DFT results

When the (013) surface of MgAlSi (Pnma) is calculated with r²SCAN, the workfunction is 3.8 eV.
We ran HSE on tetragonal MgCd4Te5 (I-4m2) and found that its calculated Eg is 1.8 eV.
When tetragonal Zr2Pd3Cu (P4mm) is calculated with r²SCAN, the average volume per atom is 17 Å³ per atom.
When orthorhombic Bi2MoO6 (Pca2_1) (gap: HSE06, wavelength: 589, thickness: 500) is calculated with r²SCAN with independent particles and HSE06's gap, at long wavelengths, the long-wavelength refractive index (IPA) is 2.374 and the independent-particle birefringence Δn in the long-wavelength limit is 0.088.
When a (102)-oriented surface of monoclinic Sr2In2SnS7 (P2_1/m) is calculated with r²SCAN+rVV10, the surface energy is 0.7 J/m2.
When monoclinic PrSeBr (P2_1/c) is calculated with AMSET (on r²SCAN's bands), the electron drift mobility in the photodiode is 12.4 cm² V⁻¹ s⁻¹ and the hole mobility in the photodiode is 6.6 cm² V⁻¹ s⁻¹.
When rhombohedral CdAl4As4Se (R3m) is calculated with r²SCAN, the ρ_calc is 4.17 g/cm3, the E_hull (compound itself excluded from the hull) is 11 meV atom⁻¹ and the atomisation energy per atom is 3.59 eV per atom.
We ran HSEsol on orthorhombic MgCd2O3 (Cmc2_1) and found that its E_form is -1.6 eV per atom.